Calculated properties

Calculations on AgC3O5N5 [P21/c, No. 14] with r²SCAN yield an Ag 4d orbital occupancy per atom of 9.9, an Ag 4d-band center vs. VBM (occupied states) of -1.31 eV, a C 2p orbital occupancy per atom of 2.2, a C 2p-band center vs. VBM (occupied states) of -5.85 eV, an O 2p orbital occupancy per atom of 4.2 and an O 2p-band center vs. VBM (occupied states) of -4.12 eV.
Calculations on CsHIF [Cm, No. 8] with r²SCAN+rVV10 yield a Cs 5p orbital occupancy per atom of 6.0, a Cs 5p-band center vs. VBM (occupied states) of -6.76 eV, a H 1s orbital occupancy per atom of 0.4, a H 1s-band center vs. VBM (occupied states) of -7.24 eV, an I 5p orbital occupancy per atom of 5.7 and an I 5p-band center vs. VBM (occupied states) of -0.44 eV.
With r²SCAN, we obtain for Ca2Zn5Ga3 [Ibam] a Zn 3d orbital occupancy per atom of 10, a centre of gravity of the occupied Zn 3d states with respect to the Fermi energy of -7.50 eV, a Ga 4s orbital occupancy per atom of 1.6, a centre of gravity of the occupied Ga 4s states with respect to the Fermi energy of -6.41 eV, a Ga 4p orbital occupancy per atom of 3.4 and a centre of gravity of the occupied Ga 4p states with respect to the Fermi energy of -2.52 eV.
Calculations on Ba3Cu2Zn4 [P-6m2] with r²SCAN yield a Ba 5p orbital occupancy per atom of 6.0, a centre of gravity of the occupied Ba 5p states with respect to the Fermi energy of -13.93 eV, a Cu 3d orbital occupancy per atom of 9.9, a centre of gravity of the occupied Cu 3d states with respect to the Fermi energy of -2.82 eV, a Zn 3d orbital occupancy per atom of 10 and a centre of gravity of the occupied Zn 3d states with respect to the Fermi energy of -7.40 eV.
Calculations on SnPd4La2Sb3 [P-4m2, No. 115] with r²SCAN yield a Sb 5p orbital occupancy per atom of 3.5 and a centre of gravity of the occupied Sb 5p states with respect to the Fermi energy of -3.50 eV.
Calculations on NiSnB2O6 [R-3, No. 148] with r²SCAN+U yield a Ni 3d orbital occupancy per atom of 8.2, a Ni 3d-band center vs. VBM (occupied states) of -2.24 eV, a Sn 5s orbital occupancy per atom of 0.7, a Sn 5s-band center vs. VBM (occupied states) of -7.54 eV, a Sn 5p orbital occupancy per atom of 0.9 and a Sn 5p-band center vs. VBM (occupied states) of -5.11 eV.
Calculations on InAg4Ca3 [P4/mmm, No. 123] with r²SCAN yield an Ag 4d orbital occupancy per atom of 9.9, a centre of gravity of the occupied Ag 4d states with respect to the Fermi energy of -5.06 eV, an In 5s orbital occupancy per atom of 1.6, a centre of gravity of the occupied In 5s states with respect to the Fermi energy of -5.34 eV, an In 5p orbital occupancy per atom of 3.0 and a centre of gravity of the occupied In 5p states with respect to the Fermi energy of -2.30 eV.
Calculations on Rh2AuGe4 [R-3m] with r²SCAN yield a Rh 4d orbital occupancy per atom of 8.4, a centre of gravity of the occupied Rh 4d states with respect to the Fermi energy of -3.02 eV, an Au 5d orbital occupancy per atom of 9.5, a centre of gravity of the occupied Au 5d states with respect to the Fermi energy of -5.19 eV, a Ge 4s orbital occupancy per atom of 1.5 and a centre of gravity of the occupied Ge 4s states with respect to the Fermi energy of -8.83 eV.
With r²SCAN+rVV10, we obtain for C9H14N2O2S [P-1, No. 2] a C 2p orbital occupancy per atom of 2.7, a C 2p-band center vs. VBM (occupied states) of -5.32 eV, a H 1s orbital occupancy per atom of 0.7, a H 1s-band center vs. VBM (occupied states) of -5.56 eV, an O 2p orbital occupancy per atom of 4.5 and an O 2p-band center vs. VBM (occupied states) of -4.25 eV.
Calculations on BiAg5Se5 [C2/m, No. 12] with r²SCAN yield an Ag 4d orbital occupancy per atom of 9.8, a centre of gravity of the occupied Ag 4d states with respect to the Fermi energy of -3.90 eV, a Bi 6s orbital occupancy per atom of 1.9, a centre of gravity of the occupied Bi 6s states with respect to the Fermi energy of -10.72 eV, a Bi 6p orbital occupancy per atom of 2.3 and a Se 4p orbital occupancy per atom of 4.7.
With r²SCAN, we obtain for AlGaNi4La2 [P-3m1, No. 164] a Ga 4s orbital occupancy per atom of 1.2, a centre of gravity of the occupied Ga 4s states with respect to the Fermi energy of -7.18 eV, a Ga 4p orbital occupancy per atom of 2.4, a centre of gravity of the occupied Ga 4p states with respect to the Fermi energy of -2.91 eV, an Al 3p orbital occupancy per atom of 2.4 and a centre of gravity of the occupied Al 3p states with respect to the Fermi energy of -2.76 eV.
With r²SCAN, we obtain for Na2AcOsO6 [P21/c] an Ac 6d orbital occupancy per atom of 1.1, a centre of gravity of the occupied Ac 6d states with respect to the Fermi energy of -3.96 eV, an Ac 5f orbital occupancy per atom of 0.5, a centre of gravity of the occupied Ac 5f states with respect to the Fermi energy of -3.34 eV, an Os 5d orbital occupancy per atom of 4.8 and a centre of gravity of the occupied Os 5d states with respect to the Fermi energy of -6.34 eV.